DFT results

formula	symmetry	functional	magnetization M [μ_B/atom]
hexagonal sodium lithium arsenide Na2LiAs	P6_3/mmc	r²SCAN+rVV10	0.00
CsMnFe2Se4	P2	r2SCAN	0.00